Calculated properties

Al4 As4 Ga1 P1 (space group Cm), (010) slab, 6.0 Å thick layer by GAM -> calculated direct band gap 0.807 eV
Mg1 O8 Ti4 (space group I-4m2), neutral antisite Mg on the Ti sublattice, pure-element reservoirs, 26-atom supercell by vdW-DF2 (remark: doubtful: it includes the strain energy of another functional's geometry) -> defect formation enthalpy ΔHf 0.0 eV
Si3Ge5O16 (space group P1) by r2SCAN -> theoretical density 3.868 g/cc, nearest-neighbor distance averaged over all atoms 1.662 Å, lattice parameter a 7.285 Å, unit-cell parameter b 7.344 Å, unit-cell parameter c 7.409 Å, average distance from Si to its 4 nearest neighbors 1.622 Å
LaPtBN (space group P4/nmm) by PET-OMAD-S (machine-learned potential) (remark: without LO-TO splitting) -> highest Γ-point phonon frequency 1150 cm^-1
Ni8 Pt1 (space group I4/mmm), (100) slab, 11.2 Å thick layer by PBEsol -> γ_surf 2.6 J m-2
As2 Ga1 Y6, film with its surfaces parallel to the (10-10) planes, ≈14-Å-thick layer with the outermost Y substituted by La, indices in the ordered crystal's lattice basis by SG4 -> WF 2.7 eV
Hf2 Pd1 Sb3 (space group P-4m2), Zn atom occupying a Pd lattice site, 1-in-4 replacement by PBEsol -> density of states within about 0.4 eV of the Fermi energy 0.516 states/eV per atom
Mg2ZrTiO6 (space group R3) by r2SCAN -> median of the optical transition energies 7.729 eV, mixing enthalpy with respect to R3c MgTiO3 and R3c MgZrO3 13.32 meV per atom
Mo3SnS6Se2 (space group P3m1), neutral Mo vacancy (site 3 of 3), 36-atom cell by r2SCAN -> density of states within about 0.4 eV of the Fermi energy 0.226 states/eV per atom
Ir8Co (space group I4/mmm) by r2SCAN -> density of states within about 0.2 eV of the Fermi energy 0.961 states/eV per atom
Y2Pt4CuGe3 (space group P-4m2), neutral Pt interstitial, 30-atom cell, from the pure elements by SG4 (remark: doubtful: it includes the strain energy of another functional's geometry) -> defect formation enthalpy ΔHf 0.8 eV
Fe4 Mg1 Sn6 (space group I-42m), (001) slab, 9.5 Å thick layer by PBEsol+DMFT -> max. long-lived d moment (PM state) 2.011 Bohr magnetons, highest instantaneous on-site magnetic moment of the d electrons 2.410 Bohr magnetons
TiSe2 (space group P63/mmc), sheet, 2 layers by r2SCAN+D3(BJ) (remark: doubtful) -> WF 5.7 eV
InAl3N3P (space group Pm), Sb substituting for P, 1 in 4 by HSEsol (remark: doubtful: the k-points may have missed a band edge, or a crossing of bands) -> calculated E_LUMO − E_HOMO 0.120 eV
Zr3Fe2Si3 (space group Cmcm), Ge substituting for Si (next to 2 Fe and 7 Zr), 1 in 18 by PBEsol -> substitution energy 0.2 eV
Nb2O3 (space group R-3), (0001) surface, 9.6 Å film by r2SCAN -> calculated band gap 0.5 eV